DFT results

An O atom (bonded to 2 In and 1 Ga; 3.11 Å from the defect) at an O vacancy (charge +2; the missing O was bonded to 1 In, 2 Ga and 1 Zn; nearest metals Ga at 2.2 Å, Ga at 2.2 Å, In at 2.3 Å, Zn at 2.7 Å and In at 3.3 Å) in amorphous-phase InGaZnO$_4$ was studied in LAK on r2SCAN geometries (remark: such values missed their lab check; a learned potential made the glass), where its quadrupole coupling C_Q of ¹⁷O equals 5.35 MHz.
Within HSE06 on r2SCAN geometries, an O atom (bonded to 3 In and 1 Zn at 1.96 to 2.20 Å) in amorphous InGaZnO_x (In/Ga/Zn molar ratio 5/1/3) (pristine structure from quench run 1) (remark: such values missed their lab check; a learned potential made the glass) is found to have a quadrupole coupling C_Q of ¹⁷O of 1.34 MHz.
An O atom (bonded to 1 In, 1 Ga and 1 Zn; 2.87 Å from the defect) at interstitial H (charge -1; as a hydroxyl; nearest metals Zn at 2.2 Å, Zn at 2.3 Å, In at 2.5 Å, Zn at 2.7 Å and Zn at 2.9 Å) in amorphous InGaZnO_x (In/Ga/Zn molar ratio 1/1/4) was studied in HSE06 on r2SCAN geometries (remark: such values missed their lab check; a learned potential made the glass; metals trap two of the electrons, and in HSE06 such forms are almost never as stable as charge +1; includes a lasting rearrangement of the glass), where its quadrupole coupling C_Q of ¹⁷O equals 4.94 MHz.
Within LAK on r2SCAN geometries, an O atom (of a hydroxyl; neighbours Ga at 1.89 Å (which has 4 O), In at 2.28 Å (6 O); H at 0.971 Å; 0.97 Å from the defect) at an O vacancy holding two H (charge +2; as one H on metal and a hydroxyl; the missing O was bonded to 1 In and 2 Ga; nearest metals Ga at 1.8 Å, Ga at 1.9 Å, In at 2.4 Å, Ga at 3.4 Å and In at 3.8 Å) in amorphous ternary oxide containing indium and gallium in a mole ratio of 1 to 1 (remark: such values missed their lab check; a learned potential made the glass) is found to have a quadrupole coupling C_Q of ¹⁷O of -7.56 MHz and a field-gradient asymmetry η of 0.66.